Simulation summary

Mn4YCaGe4 (P4/mmm) by DFT-r2SCAN => stiffness coefficient c11 147 GPa, stiffness coefficient c12 30.6 GPa, stiffness coefficient c13 42.5 GPa, stiffness coefficient c33 146 GPa, stiffness coefficient c44 48.9 GPa, stiffness coefficient c66 44.4 GPa
BaCa2Ag3 (P4/mmm) by DFT-r2SCAN => imaginary part of the interband dielectric function at 3 eV 5.6, imaginary part of the interband dielectric function at 5 eV 3.3
Ta3Ti (Fm-3m) by DFT-r2SCAN => saturation magnetization 0.19 T, spin polarization at the Fermi level 3 %
C7H2AgI3O2 (P2_1/c) by r2SCAN+rVV10 => mean atomic volume 17.3 Å³ per atom
Sn5InFe3 (P6/mmm) by DFT-r2SCAN => Fe 3d partial density of states at the Fermi level per eV per Fe atom 0.44, In 5s partial density of states at the Fermi level per eV per In atom 0.044, In 5p partial density of states at the Fermi level per eV per In atom 0.22, Sn 5s partial density of states at the Fermi level per eV per Sn atom 0.066, Sn 5p partial density of states at the Fermi level per eV per Sn atom 0.23
magnesium indium telluride (MgIn2Te4) (I-42m) by r2SCAN+rVV10 => K_0 29 GPa
C13H11N3O3S (C2) by r2SCAN+rVV10 shifted to the HSE06 gap => computed absorption onset energy minus bandgap 0.01 eV, direct absorption edge (α = 10 μm⁻¹) 2.58 eV, optical absorption coefficient for vertical transitions at a wavelength of 589 nm 0.00 per μm, theoretical maximum power conversion efficiency of a 0.5 μm thick solar cell from direct absorption 12.6 %
USc3Na3Se8 (R-3m) by r2SCAN+rVV10 => formation energy relative to the convex hull 22 meV/atom, E_coh 4.67 eV atom⁻¹, D_calc 4.83 g/cm³, ΔH_f (incl. SOC) -1.760 eV atom⁻¹
InYPo2 (R-3m) by r2SCAN+rVV10 => imaginary part of the interband dielectric function at 3 eV 21, imaginary part of the interband dielectric function at 5 eV 6.3
Ti2YKO6 (C2/c) by r2SCAN shifted to the HSE06 gap => n_∞ 1.86, high-frequency dielectric constant 3.45, refractive index at a wavelength of 589 nm 1.89, long-wavelength birefringence 0.065, Δn at 589 nm 0.069, Abbe coefficient 35
LaScP2O8 (P-3m1) by DFT-r2SCAN => average Bader volume per La atom 18.4 Å³, average Bader volume per Sc atom 8.4 Å³, average Bader volume per P atom 2.7 Å³, average Bader volume per O atom 15.6 Å³
LaCuAu4Al2 (R-3m) by DFT-r2SCAN => imaginary part of the interband dielectric function at 3 eV 8.2, imaginary part of the interband dielectric function at 5 eV 5.8
OsRb3Cl8 (P6_3mc) by r2SCAN+rVV10 => E_form -1.50 eV atom⁻¹
MgTmKBr6 (P-31c) by r2SCAN+rVV10 => hole eff. mass (ab plane) 6.8 m_0, m_h* along c 2.5 m_0
AlInSr3O6 (R-3c) by r2SCAN shifted to the HSE06 gap => n_∞ 1.87, high-frequency dielectric constant 3.51, refractive index at a wavelength of 589 nm 1.91, long-wavelength birefringence 0.067, Δn at 589 nm 0.073, Abbe coefficient 39
Cr3Mn2Co3O16 (Cm) by DFT-HSE06 => maximum magnitude of the atomic-sphere moment μ(Mn) 2.71 μ_B, maximum magnitude of the atomic-sphere moment μ(Cr) 1.71 μ_B, maximum magnitude of the atomic-sphere moment μ(Co) 1.11 μ_B, maximum magnitude of the atomic-sphere moment μ(O) 0.14 μ_B
Sc4PtAu3 (Pmmm) by DFT-r2SCAN => density of states at the Fermi level with spin-orbit coupling 0.60 per eV per atom
CoCuAs2O7 (P1) by r2SCAN+U => m_e* 8.40 m_0
WBi14O24 (P1) by DFT-r2SCAN => E_form -1.41 eV atom⁻¹
YK3Sb2O6 (P-3m1) by r2SCAN+SOC => E_g (r2SCAN+SOC) 3.22 eV
Ni12SiAs3 (P4/mmm) by DFT-r2SCAN => DOS at the Fermi level 0.74 per eV per atom
Ni2LaGe (R-3m) by DFT-r2SCAN => optical absorption per unit volume of a small spherical particle in water between 400 and 700 nm 22 μm²/μm³, optical absorption per unit volume of a small spherical particle in water between 700 and 1350 nm 5.6 μm²/μm³
Ti2Ru5B4 (Pbam) by DFT-r2SCAN => perceptual lightness L* 77, CIELAB a* 0.00, b* -2, CIELAB chroma C* 2
Am2CaBa3O9 (P-3m1) by DFT-r2SCAN => effective mass of conduction electrons within the a–b plane 15 m_0
half-Heusler RuNbSb by DFT-r2SCAN => per-atom electron population of the occupied Nb(4d) states 4.1, mean energy of the filled niobium 4d states measured from the valence band edge -2.08 eV, per-atom electron population of the occupied Ru(4d) states 7.5, mean energy of the filled ruthenium 4d states measured from the valence band edge -2.38 eV, per-atom electron population of the occupied Sb(5s) states 1.4, mean energy of the filled antimony 5s states measured from the valence band edge -10.06 eV
Rb2RuTe3O12 (R-3m) by DFT-HSE06 => computed direct gap E_g^dir 2.27 eV
Co3Ge7 (Im-3m) by DFT-r2SCAN => real permittivity ε′ at 633 nm 20, ε″(633 nm) 32
GaAu3Sr (P6_3/mmc) by DFT-r2SCAN => worst-axis resistivity scaling figure of merit ρ_0 × λ 20.8 ×10⁻¹⁶ Ω m²
Sn3Pd4MgSr2 (P-4m2) by DFT-r2SCAN => optical absorption per unit volume of a small spherical particle in water between 400 and 700 nm 34 μm²/μm³, optical absorption per unit volume of a small spherical particle in water between 700 and 1350 nm 5.8 μm²/μm³
Tm2NiSn6 (Cmmm) by DFT-r2SCAN => electric field gradient V_zz at Ni -2.23 ×10²¹ V/m², EFG asymmetry parameter η at the Ni site 0.01, magnitude of e²qQ/h at the Ni site 8.72 MHz, highest nuclear quadrupole resonance frequency of nickel 4.36 MHz
Ac5As2O10Cl (C2/m) by DFT-r2SCAN => electric field gradient V_zz at As -25.5 ×10²¹ V/m², EFG asymmetry parameter η at the As site 0.15, magnitude of e²qQ/h at the As site 192 MHz, highest nuclear quadrupole resonance frequency of arsenic 96.3 MHz, electric field gradient V_zz at Cl -3.30 ×10²¹ V/m², EFG asymmetry parameter η at the Cl site 0.77
Tl5Y3 (Cmcm) by DFT-r2SCAN => stiffness coefficient c11 93.9 GPa, stiffness coefficient c12 52.6 GPa, stiffness coefficient c13 42.9 GPa, stiffness coefficient c22 92.4 GPa, stiffness coefficient c23 35.9 GPa, stiffness coefficient c33 96.7 GPa